First-principles data

When C substituting for O, with F added, near the a-HfO2/a-In2O3 interface (2.3 angstroms inside the In2O3 (amorphous) from interface 1) is calculated with r2SCAN meta-GGA (remark: one site in one model; includes a wider rearrangement of the stack; a lower state of another sort isn't counted; an unsure charge correction; not checked against measurements), the passivation reaction energy (negative if exothermic) exchanging atoms with F2 molecules (Fermi level at mid-gap of amorphous In2O3) is -2.84 eV and the passivation reaction energy (negative if exothermic) from HF, releasing 1/2 H2 (Fermi level at mid-gap of amorphous In2O3) is -0.02 eV.

We ran HISS on an O vacancy with added 2 F near the interface of La-doped HfO2/SiO2 on Si(001) (0.2 Å into the amorphous HfO2 from interface 2, the first interface of SiO2 with HfO2) (remark: one site in one model; includes a wider rearrangement of the stack; a lower structure may be missing; not checked against measurements) and found that its passivation reaction energy (negative if exothermic) exchanging atoms with F2 molecules (Fermi level at mid-gap of Si) is -8.41 eV and its passivation reaction energy (negative if exothermic) from 2 HF, releasing H2 (Fermi level at mid-gap of Si) is -2.33 eV.